| compound | system | functional | remark | result |
|---|---|---|---|---|
| free-standing (100) slab of nonpolar orthorhombic (Pbcn) HfO$_2$ with 6 cation layers | indexed on a 4.9 × 5.7 × 5.2 Å cell, with 1 H2O taken up on each face per 30 Å² cell | r2SCAN+rVV10 | not checked against measurements | effective coordination number in cation layer 1 from the surface, averaged over both faces 5.2; effective coordination number in cation layer 2 from the surface, averaged over both faces 5.9; effective coordination number in cation layer 3 from the surface, averaged over both faces 5.9 |
| slab model of the monoclinic Hf$_{0.5}$Zr$_{0.5}$O$_2$ (011) surface (P21/c, free-standing, 8 cation layers) | Hf and Zr in alternate planes, with 1 × (O replaced by 2 F) on each face per 38 Å² cell | r2SCAN+rVV10 | not checked against measurements | cation layer 1 effective coordination number (layers numbered from the higher-vacuum-level side) 5.7; cation layer 2 effective coordination number (layers numbered from the higher-vacuum-level side) 6.7; cation layer 3 effective coordination number (layers numbered from the higher-vacuum-level side) 6.8; cation layer 4 effective coordination number (layers numbered from the higher-vacuum-level side) 6.7; cation layer 5 effective coordination number (layers numbered from the higher-vacuum-level side) 6.7; cation layer 6 effective coordination number (layers numbered from the higher-vacuum-level side) 6.8 |
| freestanding ZrO$_2$ membrane with (101) faces and 8 cation layers, derived from the polar oIII polymorph (Pca2_1) | polar axis c, with 1 × (Cl⁻ added on the positive face and H⁺ added on the negative face) per 37 Å² cell | r2SCAN+rVV10 | not checked against measurements | layer-resolved ECoN, cation layer 1 from the positive (P+) polar surface 5.1; layer-resolved ECoN, cation layer 2 from the positive (P+) polar surface 6.7; layer-resolved ECoN, cation layer 3 from the positive (P+) polar surface 6.8; layer-resolved ECoN, cation layer 4 from the positive (P+) polar surface 6.8; layer-resolved ECoN, cation layer 5 from the positive (P+) polar surface 6.7; layer-resolved ECoN, cation layer 6 from the positive (P+) polar surface 6.7 |